Computed values

crystal	space group	system	method	remark	result
Ag2In3	C2/m	(100) surface, 4.5 Å film	HISS	doubtful	density of electronic states g(E) within roughly 0.2 eV on either side of the Fermi level 0.338 states/eV per atom
ScGe (scandium monogermanide)	Pnma, #62	(001)-oriented surface, film thickness 5.4 Å	MVS	-	density of electronic states g(E) within roughly 0.2 eV on either side of the Fermi level 0.824 states/eV per atom
Ti₂Ag	I4/mmm, #139	(101)-oriented surface, film thickness 8.4 Å	DFT-PBEsol	-	density of electronic states g(E) within roughly 0.2 eV on either side of the Fermi level 1.252 states/eV per atom
Fe₂Pt₄Pd₃	C2/m, #12	-	DFT-PBEsol	-	density of electronic states g(E) within roughly 0.2 eV on either side of the Fermi level 0.939 states/eV per atom; spin polarization near the Fermi level -23.04 %; maximum atom-resolved spin moment 3.223 Bohr magnetons
Ti₄VN₄	I4/m, #87	(001)-oriented surface, film thickness 6.3 Å	r2SCAN+D3(BJ)	-	density of electronic states g(E) within roughly 0.2 eV on either side of the Fermi level 0.404 states/eV per atom; spin polarization near the Fermi level 13.46 %; maximum atom-resolved spin moment 1.391 Bohr magnetons
Zr₃O	-	slab model of the (101̄0) surface, thickness: approx. 8 Å	DFT-r2SCAN	-	density of electronic states g(E) within roughly 0.2 eV on either side of the Fermi level 0.623 states/eV per atom
NbW	Fd3̄m, #227	(111)-oriented surface, film thickness 14.8 Å	HISS	-	density of electronic states g(E) within roughly 0.2 eV on either side of the Fermi level 0.694 states/eV per atom
LaAg₂Al₂	P4/nmm, #129	-	GAM	-	density of electronic states g(E) within roughly 0.2 eV on either side of the Fermi level 0.732 states/eV per atom